Calculated properties

When the antimony recoil atom in cubic gallium(III) antimonide (space group F-43m) (single 11.9 eV recoil along [0.32 -0.48 1] in a 144-atom cell at 0 K, 4-fold Ga coordination, launched 26° from the vector to a bonded neighbour, initial line of flight passing 1.2 Å from the Ga atom 2.4 Å ahead) is calculated with r²SCAN molecular dynamics, the distance of the struck atom from its site (at 7.81 fs) is 0.34 Å, the distance of the struck atom from its site (at 10.47 fs) is 0.45 Å, the distance of the struck atom from its site (at 16.02 fs) is 0.67 Å, the distance of the struck atom from its site (at 25.61 fs) is 0.99 Å, the distance of the struck atom from its site (at 33.56 fs) is 1.19 Å and the distance of the struck atom from its site (at 52.68 fs) is 1.55 Å.
We ran r²SCAN molecular dynamics on the tungsten recoil atom in tungsten disulphide (2H phase, S coordination 6, 150 atoms, 0 K, r2SCAN+rVV10 a and c, Miller-Bravais recoil direction [-1 0.5 0.5 0.29], 24° from the nearest bond, impact parameter 1.0 Å relative to the S atom 2.2 Å ahead, one trajectory, recoil energy 20.6 eV) and found that its distance of the struck atom from its site (at 10.19 fs) is 0.46 Å, its distance of the struck atom from its site (at 12.81 fs) is 0.57 Å, its distance of the struck atom from its site (at 18.51 fs) is 0.79 Å, its distance of the struck atom from its site (at 28.21 fs) is 1.10 Å, its distance of the struck atom from its site (at 41.76 fs) is 1.46 Å and its distance of the struck atom from its site (at 64.7 fs) is 1.99 Å.